Relaxed structures from a DFT study of Sb on Au's site at the 1/2⟨110⟩ 60° dislocation in Au (Fm-3m)

They can include metastable forms and reference structures, such as a clean host or a free molecule. Learned potentials proposed many of the starting structures, and made any amorphous part.

The defect in the dipole's cell (Au629Sb), relaxed in PBEsol with the first 420 atoms held:
630
Lattice="43.9403 0 -0.7218 1.2405 28.2963 0.7132 0 0 8.6613" pbc="T T T"
Au 20.598 1.246 -0.286
Au 22.343 3.484 -0.265
Au 42.462 10.467 -0.264
Au 44.093 12.923 -0.321
Au 29.203 5.614 -0.243
Au 24.117 5.735 -0.234
Au 30.933 7.942 -0.177
Au 25.957 8.037 -0.189
Au 40.888 8.031 -0.162
Au 37.557 10.347 -0.157
Au 39.33 5.637 -0.109
Au 35.922 7.942 -0.146
Au 32.637 10.303 -0.128
Au 27.719 10.375 -0.126
Au 42.842 3.41 -0.025
Au 24.541 12.894 -0.036
Au 21.354 15.452 0.074
Au 23.052 17.79 0.144
Au 19.93 20.302 0.224
Au 3.418 10.666 0.269
Au 21.758 22.606 0.272
Au 23.527 24.86 0.304
Au 1.867 8.208 0.388
Au 1.799 15.387 0.369
Au 20.11 27.293 0.397
Au 0.494 5.775 0.713
Au 2.457 1.239 0.805
Au 4.097 3.591 0.917
Au 23.183 1.144 1.118
Au 7.662 1.351 1.085
Au 18.012 1.334 1.193
Au 12.848 1.4 1.218
Au 24.919 3.391 1.15
Au 19.751 3.582 1.217
Au 31.735 5.588 1.218
Au 26.666 5.664 1.198
Au 21.545 5.822 1.233
Au 5.761 5.899 1.224
Au 43.357 8.107 1.224
Au 40.011 10.398 1.245
Au 41.647 12.837 1.196
Au 9.334 3.659 1.262
Au 14.542 3.7 1.284
Au 36.798 5.597 1.295
Au 16.305 5.97 1.303
Au 33.429 7.931 1.283
Au 28.44 7.978 1.257
Au 38.409 7.977 1.301
Au 23.492 8.119 1.263
Au 18.646 8.322 1.307
Au 30.175 10.324 1.317
Au 35.1 10.313 1.308
Au 25.274 10.454 1.323
Au 43.805 1.14 1.448
Au 41.872 5.698 1.374
Au 11.007 5.981 1.366
Au 9.122 8.33 1.445
Au 13.89 8.419 1.369
Au 20.42 10.669 1.357
Au 15.572 10.831 1.417
Au 26.977 12.796 1.392
Au 22.11 13.006 1.426
Au 10.721 10.801 1.496
Au 12.356 13.234 1.533
Au 17.24 13.196 1.471
Au 23.786 15.341 1.499
Au 18.917 15.545 1.533
Au 4.005 22.616 1.545
Au 2.067 27.171 1.468
Au 5.866 10.718 1.619
Au 7.485 13.149 1.627
Au 9.132 15.587 1.625
Au 14.023 15.634 1.564
Au 20.619 17.889 1.6
Au 10.79 18.008 1.618
Au 15.715 18.008 1.606
Au 7.477 20.34 1.625
Au 12.456 20.394 1.639
Au 9.081 22.722 1.625
Au 5.604 24.982 1.56
Au 7.237 27.334 1.633
Au 4.296 8.295 1.67
Au 4.246 15.476 1.737
Au 5.88 17.917 1.686
Au 2.531 20.204 1.712
Au 22.399 20.224 1.661
Au 17.445 20.357 1.665
Au 14.144 22.739 1.703
Au 19.211 22.674 1.725
Au 10.732 25.063 1.705
Au 0.971 10.565 1.813
Au 2.598 13.026 1.765
Au 20.953 24.951 1.775
Au 15.841 25.058 1.786
Au 22.688 27.201 1.808
Au 12.407 27.382 1.825
Au 17.54 27.356 1.858
Au 1.488 3.501 2.22
Au 3.093 5.848 2.314
Au 5.052 1.319 2.366
Au 20.598 1.246 2.601
Au 10.262 1.38 2.627
Au 22.343 3.484 2.622
Au 6.723 3.623 2.591
Au 29.203 5.614 2.644
Au 42.462 10.467 2.623
Au 44.093 12.923 2.566
Au 15.429 1.388 2.66
Au 11.938 3.695 2.737
Au 17.148 3.66 2.698
Au 24.117 5.735 2.653
Au 18.942 5.908 2.709
Au 30.933 7.942 2.711
Au 35.922 7.942 2.741
Au 25.957 8.037 2.698
Au 40.888 8.031 2.725
Au 21.054 8.219 2.725
Au 37.557 10.347 2.73
Au 39.33 5.637 2.779
Au 8.383 5.939 2.796
Au 13.651 5.997 2.784
Au 11.514 8.386 2.846
Au 16.263 8.397 2.781
Au 32.637 10.303 2.759
Au 27.719 10.375 2.761
Au 22.843 10.556 2.78
Au 17.998 10.77 2.828
Au 42.842 3.41 2.863
Au 13.146 10.839 2.897
Au 24.541 12.894 2.851
Au 19.678 13.114 2.891
Au 14.798 13.238 2.943
Au 3.031 24.902 2.941
Au 6.713 8.3 2.967
Au 8.297 10.752 2.992
Au 9.92 13.196 3.019
Au 21.354 15.452 2.961
Au 11.576 15.624 3.033
Au 16.472 15.608 2.99
Au 23.052 17.79 3.031
Au 18.173 17.963 3.049
Au 6.548 22.679 3.028
Au 4.653 27.264 2.984
Au 5.044 13.1 3.134
Au 6.69 15.538 3.118
Au 8.333 17.971 3.086
Au 13.252 18.023 3.052
Au 4.998 20.283 3.091
Au 19.93 20.302 3.111
Au 9.963 20.378 3.069
Au 14.952 20.387 3.098
Au 11.613 22.74 3.112
Au 8.168 25.039 3.072
Au 3.418 10.666 3.156
Au 3.428 17.845 3.199
Au 21.758 22.606 3.159
Au 16.676 22.719 3.165
Au 23.527 24.86 3.191
Au 18.393 25.019 3.232
Au 13.289 25.069 3.204
Au 9.827 27.364 3.191
Au 1.867 8.208 3.275
Au 1.799 15.387 3.256
Au 20.11 27.293 3.284
Au 14.975 27.384 3.3
Au 0.494 5.775 3.6
Au 2.457 1.239 3.692
Au 4.097 3.591 3.804
Au 23.183 1.144 4.005
Au 7.662 1.351 3.972
Au 24.919 3.391 4.037
Au 18.012 1.334 4.08
Au 12.848 1.4 4.105
Au 19.751 3.582 4.104
Au 9.334 3.659 4.149
Au 31.735 5.588 4.105
Au 26.666 5.664 4.085
Au 21.545 5.822 4.12
Au 5.761 5.899 4.111
Au 28.44 7.978 4.144
Au 43.357 8.107 4.111
Au 40.011 10.398 4.132
Au 41.647 12.837 4.083
Au 14.542 3.7 4.171
Au 36.798 5.597 4.182
Au 16.305 5.97 4.191
Au 33.429 7.931 4.17
Au 38.409 7.977 4.188
Au 23.492 8.119 4.15
Au 18.646 8.322 4.194
Au 30.175 10.324 4.204
Au 35.1 10.313 4.195
Au 25.274 10.454 4.21
Au 20.42 10.669 4.245
Au 43.805 1.14 4.335
Au 41.872 5.698 4.261
Au 11.007 5.981 4.253
Au 9.122 8.33 4.332
Au 13.89 8.419 4.257
Au 15.572 10.831 4.304
Au 26.977 12.796 4.279
Au 22.11 13.006 4.313
Au 10.721 10.801 4.383
Au 12.356 13.234 4.42
Au 17.24 13.196 4.358
Au 23.786 15.341 4.386
Au 18.917 15.545 4.42
Au 4.005 22.616 4.433
Au 5.604 24.982 4.447
Au 2.067 27.171 4.355
Au 5.866 10.718 4.506
Au 7.485 13.149 4.514
Au 9.132 15.587 4.512
Au 14.023 15.634 4.451
Au 20.619 17.889 4.487
Au 10.79 18.008 4.505
Au 15.715 18.008 4.493
Au 22.399 20.224 4.548
Au 7.477 20.34 4.512
Au 12.456 20.394 4.526
Au 9.081 22.722 4.512
Au 7.237 27.334 4.52
Au 4.296 8.295 4.557
Au 4.246 15.476 4.624
Au 5.88 17.917 4.573
Au 2.531 20.204 4.599
Au 17.445 20.357 4.552
Au 14.144 22.739 4.59
Au 19.211 22.674 4.612
Au 10.732 25.063 4.592
Au 0.971 10.565 4.7
Au 2.598 13.026 4.652
Au 20.953 24.951 4.662
Au 15.841 25.058 4.673
Au 22.688 27.201 4.695
Au 12.407 27.382 4.712
Au 17.54 27.356 4.746
Au 1.488 3.501 5.107
Au 3.093 5.848 5.201
Au 5.052 1.319 5.253
Au 20.598 1.246 5.488
Au 10.262 1.38 5.514
Au 15.429 1.388 5.547
Au 22.343 3.484 5.51
Au 6.723 3.623 5.478
Au 29.203 5.614 5.531
Au 24.117 5.735 5.54
Au 42.462 10.467 5.51
Au 44.093 12.923 5.453
Au 11.938 3.695 5.624
Au 17.148 3.66 5.586
Au 18.942 5.908 5.596
Au 30.933 7.942 5.598
Au 35.922 7.942 5.628
Au 25.957 8.037 5.586
Au 40.888 8.031 5.612
Au 21.054 8.219 5.612
Au 32.637 10.303 5.647
Au 37.557 10.347 5.617
Au 27.719 10.375 5.648
Au 39.33 5.637 5.666
Au 8.383 5.94 5.683
Au 13.651 5.997 5.671
Au 11.514 8.386 5.733
Au 16.263 8.397 5.668
Au 22.843 10.556 5.667
Au 17.998 10.77 5.715
Au 24.541 12.894 5.738
Au 42.842 3.41 5.75
Au 13.145 10.839 5.784
Au 19.678 13.114 5.778
Au 14.798 13.238 5.83
Au 21.354 15.452 5.848
Au 3.031 24.902 5.828
Au 6.713 8.3 5.855
Au 8.297 10.752 5.879
Au 9.92 13.196 5.906
Au 11.576 15.624 5.92
Au 16.472 15.608 5.877
Au 23.052 17.79 5.918
Au 13.252 18.023 5.939
Au 18.173 17.963 5.936
Au 6.548 22.679 5.916
Au 4.653 27.264 5.871
Au 3.418 10.666 6.043
Au 5.044 13.1 6.021
Au 6.69 15.538 6.005
Au 8.333 17.971 5.973
Au 4.998 20.283 5.978
Au 19.93 20.302 5.998
Au 9.963 20.378 5.956
Au 14.952 20.387 5.985
Au 21.758 22.606 6.046
Au 11.613 22.74 5.999
Au 8.168 25.039 5.959
Au 1.799 15.387 6.143
Au 3.428 17.845 6.086
Au 16.676 22.719 6.052
Au 23.527 24.86 6.078
Au 18.393 25.019 6.119
Au 13.289 25.069 6.091
Au 9.827 27.364 6.078
Au 1.867 8.208 6.162
Au 20.11 27.293 6.171
Au 14.975 27.384 6.187
Au 0.494 5.775 6.487
Au 2.457 1.239 6.579
Au 4.097 3.591 6.692
Au 23.183 1.144 6.893
Au 7.662 1.351 6.859
Au 24.919 3.391 6.925
Au 18.012 1.334 6.968
Au 12.848 1.4 6.992
Au 19.751 3.582 6.991
Au 9.334 3.659 7.037
Au 31.735 5.588 6.992
Au 26.666 5.664 6.973
Au 21.545 5.822 7.007
Au 5.761 5.899 6.998
Au 28.44 7.978 7.031
Au 23.492 8.119 7.038
Au 43.357 8.107 6.999
Au 40.011 10.398 7.019
Au 41.647 12.837 6.971
Au 14.542 3.7 7.058
Au 36.798 5.597 7.069
Au 41.872 5.698 7.149
Au 11.007 5.981 7.14
Au 16.305 5.97 7.078
Au 33.429 7.931 7.057
Au 38.409 7.977 7.075
Au 18.646 8.322 7.081
Au 13.89 8.419 7.144
Au 30.175 10.324 7.091
Au 35.1 10.313 7.083
Au 25.274 10.454 7.098
Au 20.42 10.669 7.131
Au 43.805 1.14 7.223
Au 9.122 8.33 7.219
Au 15.572 10.831 7.191
Au 26.977 12.796 7.167
Au 22.11 13.006 7.2
Au 17.24 13.196 7.245
Au 2.067 27.171 7.242
Au 10.721 10.801 7.27
Au 12.356 13.234 7.307
Au 23.786 15.341 7.274
Au 18.917 15.545 7.307
Au 14.023 15.634 7.338
Au 4.005 22.616 7.32
Au 5.604 24.982 7.334
Au 4.296 8.295 7.444
Au 5.866 10.718 7.393
Au 7.485 13.149 7.402
Au 9.132 15.587 7.399
Au 20.619 17.889 7.374
Au 10.79 18.008 7.392
Au 15.715 18.008 7.38
Au 22.399 20.224 7.435
Au 7.477 20.34 7.399
Au 12.456 20.394 7.413
Au 17.445 20.357 7.439
Au 9.081 22.722 7.399
Au 7.237 27.334 7.407
Au 2.598 13.026 7.539
Au 4.246 15.476 7.511
Au 5.88 17.917 7.461
Au 2.531 20.204 7.486
Au 14.144 22.739 7.477
Au 19.211 22.674 7.499
Au 20.953 24.951 7.549
Au 10.732 25.063 7.479
Au 0.971 10.565 7.586
Au 15.841 25.058 7.56
Au 22.688 27.201 7.582
Au 12.407 27.382 7.599
Au 17.54 27.356 7.633
Au 1.488 3.502 7.994
Au 5.052 1.319 8.14
Au 3.093 5.848 8.088
Au 10.262 1.38 8.401
Au 15.429 1.388 8.434
Au 6.723 3.623 8.365
Au 11.938 3.695 8.511
Au 17.148 3.66 8.472
Au 18.942 5.908 8.483
Au 21.054 8.219 8.499
Au 8.383 5.939 8.569
Au 13.651 5.997 8.558
Au 11.514 8.386 8.62
Au 16.263 8.397 8.555
Au 22.843 10.556 8.554
Au 17.998 10.77 8.602
Au 6.713 8.3 8.741
Au 13.146 10.839 8.671
Au 19.678 13.114 8.665
Au 14.798 13.238 8.717
Au 3.031 24.902 8.715
Au 8.297 10.752 8.766
Au 9.92 13.196 8.793
Au 11.576 15.624 8.807
Au 16.472 15.608 8.764
Au 13.252 18.023 8.826
Au 18.173 17.963 8.823
Au 9.963 20.378 8.843
Au 6.548 22.679 8.802
Au 8.168 25.039 8.846
Au 4.653 27.264 8.757
Au 5.044 13.1 8.908
Au 6.69 15.538 8.892
Au 8.333 17.971 8.86
Au 4.998 20.283 8.865
Au 14.952 20.387 8.872
Au 11.613 22.74 8.886
Au 16.676 22.719 8.939
Au 3.428 17.845 8.973
Au 18.393 25.019 9.006
Au 13.289 25.069 8.977
Au 9.827 27.364 8.965
Au 14.975 27.384 9.074
Au 30.899 0.951 -0.375
Au 25.76 1.054 -0.357
Au 36.042 0.949 -0.27
Au 27.482 3.322 -0.308
Au 32.591 3.255 -0.278
Au 37.704 3.28 -0.156
Au 34.267 5.582 -0.19
Au 39.204 12.776 -0.186
Au 40.85 15.212 -0.202
Au 42.477 17.645 -0.223
Au 41.219 1.057 -0.066
Au 29.42 12.726 -0.064
Au 34.316 12.692 -0.104
Au 35.976 15.107 -0.088
Au 37.605 17.552 -0.059
Au 31.093 15.09 -0.013
Au 26.216 15.231 0.035
Au 32.75 17.472 0.031
Au 39.198 20.008 -0.045
Au 27.899 17.572 0.098
Au 29.643 19.94 0.149
Au 34.389 19.887 0.087
Au 24.841 20.122 0.2
Au 32.096 22.332 0.167
Au 26.895 22.432 0.22
Au 37.573 22.383 0.157
Au 33.879 24.638 0.216
Au 28.695 24.689 0.235
Au 39.184 24.712 0.349
Au 35.604 26.924 0.3
Au 30.432 26.957 0.27
Au 25.268 27.103 0.328
Au 42.782 22.472 0.575
Au 40.826 27.015 0.55
Au 44.385 24.815 0.69
Au 33.469 0.934 1.103
Au 28.331 0.989 1.067
Au 30.038 3.278 1.138
Au 35.145 3.255 1.216
Au 43.295 15.283 1.169
Au 38.625 0.984 1.282
Au 36.762 12.726 1.305
Au 38.412 15.163 1.306
Au 40.034 17.595 1.312
Au 41.605 20.021 1.26
Au 40.266 3.334 1.358
Au 31.868 12.692 1.364
Au 33.536 15.08 1.397
Au 35.184 17.496 1.435
Au 28.652 15.141 1.456
Au 30.323 17.5 1.511
Au 36.78 19.999 1.476
Au 25.477 17.676 1.569
Au 32.016 19.9 1.561
Au 27.254 20.02 1.62
Au 34.816 22.33 1.588
Au 29.494 22.365 1.636
Au 40.141 22.421 1.72
Au 24.316 22.517 1.693
Au 31.284 24.643 1.659
Au 36.522 24.64 1.669
Au 26.105 24.767 1.714
Au 33.006 26.94 1.717
Au 27.849 27.017 1.736
Au 0.982 17.743 1.844
Au 38.197 26.956 1.841
Au 41.778 24.737 1.99
Au 43.413 27.08 2.11
Au 30.895 0.957 2.515
Au 25.761 1.054 2.53
Au 44.03 20.099 2.547
Au 36.039 0.945 2.617
Au 27.483 3.322 2.579
Au 32.592 3.254 2.609
Au 37.702 3.278 2.731
Au 34.267 5.582 2.697
Au 39.204 12.776 2.701
Au 40.851 15.212 2.686
Au 42.478 17.644 2.663
Au 41.212 1.052 2.82
Au 29.42 12.726 2.822
Au 34.316 12.694 2.783
Au 35.978 15.109 2.798
Au 37.603 17.572 2.823
Au 39.186 20.018 2.842
Au 31.093 15.09 2.874
Au 26.216 15.23 2.922
Au 32.75 17.475 2.918
Au 1.443 22.539 2.916
Au 27.899 17.571 2.985
Au 29.643 19.937 3.034
Au 34.393 19.901 2.966
Au 32.153 22.335 3.041
Au 37.503 22.38 3.026
Au 24.841 20.122 3.088
Au 26.891 22.431 3.108
Au 33.896 24.632 3.083
Au 28.69 24.691 3.122
Au 39.147 24.692 3.232
Au 35.599 26.924 3.191
Au 30.425 26.963 3.158
Au 25.268 27.103 3.215
Au 40.807 27.002 3.436
Au 42.79 22.47 3.458
Au 44.389 24.816 3.574
Au 33.466 0.933 3.992
Au 28.331 0.988 3.957
Au 30.038 3.277 4.027
Au 35.143 3.255 4.103
Au 43.295 15.283 4.056
Au 41.606 20.018 4.142
Au 38.622 0.981 4.168
Au 40.265 3.333 4.244
Au 36.762 12.727 4.192
Au 38.411 15.165 4.189
Au 40.033 17.595 4.195
Au 31.867 12.691 4.25
Au 28.652 15.141 4.343
Au 33.535 15.081 4.283
Au 35.184 17.492 4.314
Au 30.323 17.501 4.398
Au 32.016 19.903 4.444
Au 36.782 19.999 4.37
Au 34.824 22.325 4.422
Au 25.477 17.676 4.456
Au 27.255 20.02 4.507
Au 29.491 22.365 4.511
Au 31.281 24.644 4.531
Au 40.162 22.422 4.597
Au 24.315 22.518 4.581
Au 36.52 24.636 4.559
Au 26.105 24.767 4.601
Au 33.006 26.937 4.595
Au 27.848 27.017 4.625
Au 0.982 17.743 4.731
Au 38.192 26.953 4.729
Au 41.795 24.74 4.871
Au 43.419 27.083 4.994
Au 30.899 0.949 5.402
Au 25.76 1.054 5.418
Au 44.029 20.098 5.434
Au 36.036 0.948 5.503
Au 27.482 3.322 5.467
Au 32.591 3.255 5.496
Au 37.701 3.279 5.617
Au 34.267 5.582 5.584
Au 39.204 12.777 5.588
Au 40.85 15.212 5.572
Au 42.477 17.644 5.55
Au 41.221 1.058 5.706
Au 29.419 12.726 5.709
Au 34.316 12.692 5.669
Au 35.976 15.109 5.685
Au 37.604 17.555 5.705
Au 39.201 20.007 5.723
Au 31.091 15.089 5.76
Au 26.217 15.231 5.809
Au 32.748 17.471 5.806
Au 34.394 19.88 5.837
Au 1.442 22.539 5.804
Au 27.9 17.573 5.872
Au 29.643 19.941 5.92
Au 32.097 22.332 5.918
Au 37.576 22.378 5.901
Au 24.842 20.122 5.975
Au 26.894 22.432 5.995
Au 33.877 24.625 5.953
Au 28.694 24.689 6.009
Au 30.431 26.956 6.047
Au 39.194 24.708 6.112
Au 35.597 26.919 6.079
Au 25.268 27.103 6.103
Au 42.792 22.471 6.349
Au 40.832 27.016 6.32
Au 44.391 24.817 6.463
Au 28.331 0.988 6.843
Au 33.469 0.937 6.878
Au 30.039 3.276 6.913
Au 43.295 15.284 6.943
Au 35.145 3.256 6.99
Au 41.61 20.018 7.032
Au 38.636 0.996 7.055
Au 40.27 3.337 7.131
Au 31.867 12.692 7.137
Au 36.762 12.726 7.079
Au 38.411 15.162 7.078
Au 40.032 17.593 7.084
Au 28.651 15.141 7.229
Au 33.535 15.077 7.171
Au 35.181 17.488 7.206
Au 36.803 19.949 7.247
Au 30.321 17.5 7.285
Au 25.478 17.676 7.342
Au 32.014 19.896 7.331
Sb 34.908 22.352 7.346
Au 27.255 20.019 7.394
Au 29.487 22.365 7.405
Au 31.29 24.637 7.426
Au 36.6 24.672 7.446
Au 40.164 22.422 7.49
Au 24.316 22.518 7.468
Au 26.106 24.767 7.488
Au 33.016 26.929 7.486
Au 27.85 27.016 7.511
Au 0.982 17.744 7.619
Au 38.228 26.981 7.613
Au 41.794 24.744 7.761
Au 43.421 27.084 7.884
Au 44.029 20.101 8.323
Au 1.44 22.54 8.692
